HSE12 gives a neutral Sc vacancy in a sheet of ScInS3 (20-atom cell) (remark: doubtful: the cell, or its vacuum, may be too small for this result) an EA of 5.12 eV.
vdW-DF-cx gives Zn-site Li (site 1 of 4) in monoclinic Cd3HgZn4S8 (Pm, #6) (1 out of 8) (remark: doubtful: it includes the strain energy of another functional's geometry) an energy of substitution of 0.18 eV.
DFT (PBEsol) gives the (100) surface of CsNaTe (P4/nmm) (5.2 Å film) a surface energy of 0.23 J m⁻².
DFT (PBEsol) gives tetragonal LaNi2BiSb (P4/nmm, #129) a formation enthalpy of -0.61 eV per atom.
TASK predicts that the (110) face of tetragonal RhPd5 (P4/mmm, #123) (t_film = 5.8 Å) (remark: doubtful) has a D(E) averaged from about 0.2 eV below to about 0.2 eV above EF of 1.996 states/eV per atom.
r2SCAN meta-GGA predicts that the (11-20) surface of Ti4InGeN2 (P-6m2) (6.0 Å film) has a mean NN distance of 2.185 Å, a slab thickness between the outermost nuclei of 4.987 Å and a minimum nearest-neighbour distance of 1.918 Å.
r2SCAN meta-GGA gives the (0001) face of hexagonal Sc3Zr (P63/mmc, #194) (t_film = 7.6 Å) a surface energy of 1.44 J m⁻².
r2SCAN meta-GGA gives the (100) face of tetragonal Ag4Cu3 (I4mm, #107) (t_film = 4.2 Å) (remark: doubtful) a work function of 4.16 eV.
HSE06 hybrid DFT predicts that the (11-20) surface of RbNbCl6 (R-3m) (4.8 Å film) has a mean NN distance of 2.496 Å, a slab thickness between the outermost nuclei of 3.319 Å and a minimum nearest-neighbour distance of 2.351 Å.
HSE12 predicts that the (100) surface of Pb4SnSe5 (C2/m) (12.4 Å film) has a calculated minimum direct band gap of 1.361 eV.
MS1 predicts that Sn-site Sb (next to 6 S) in monoclinic Sn3PtS7Se (Cm, #8) (1 out of 6) (remark: doubtful: the moment doesn't fit the electron count, so bands are partly filled on this k-mesh) has a net magnetic moment of the simulation cell (spin only) of 0.560 μB and a maximum site-projected spin moment of 0.081 μB.
SCAN+rVV10 gives the (111) surface of CoPt3 (Pm-3m) (11.1 Å film) a work function of 5.42 eV.
N12 predicts that the (10-10) face of hexagonal TaIrCo (P63/mmc, #194) (t_film = 11.0 Å) has a work function of 3.54 eV.
DFT (PBEsol) gives the (110) face of tetragonal MnCo2Al3 (P4/mmm, #123) (t_film = 4.0 Å) a surface energy of 2.34 J m⁻².
HSE06 hybrid DFT gives W2Te3S (Cm) (remark: doubtful: it includes the strain energy of another functional's geometry) a WS2–WTe2 mixing energy (P63/mmc endmembers as reference) of 31.16 meV/atom.
optB86b-vdW gives orthorhombic PdSi2P3 (Imm2, #44) a D(E) averaged from about 0.4 eV below to about 0.4 eV above EF of 0.153 states/eV per atom.